Compound; Space group; System; Functional; Remark; Distance from Nb to N (the nearest N) [Å]; Stretching force constant between Nb and N (the nearest N) [eV/Å²]; Distance from Nb to N (the 2nd to 3rd nearest N) [Å]; Stretching force constant between Nb and N (the 2nd to 3rd nearest N) [eV/Å²]; Distance from Nb to N (the 4th nearest N) [Å]; Stretching force constant between Nb and N (the 4th nearest N) [eV/Å²]
wurtzite GaN; P63mc; Nb on Ga's site, charge +1, 1 unpaired electron; HSE06; from a small supercell, whose images affect the defect strongly; 1.97; 13.6; 2.00; 11.4; 2.05; 10.4